Calculated properties

formula	case	functional	remark	transition level above valence band of monoclinic HfO2 (+2/+1) [eV]	transition level below conduction band of monoclinic HfO2 (+2/+1) [eV]	transition level above valence band of amorphous SiO2 (+2/+1) [eV]	transition level below conduction band of amorphous SiO2 (+2/+1) [eV]
interstitial O near the interface of monoclinic HfO2(001) on amorphous SiO2	2.2 Å into the monoclinic HfO2 from interface 1, bonded to 2 Hf + 1 O at charge +2, bonded to 2 Hf + 1 Si at charge -2	HSE06 hybrid DFT	one site in one model; not converged with the cell's size; its depth differs with its charge; this method missed its lab check	1.15	4.54	1.69	5.78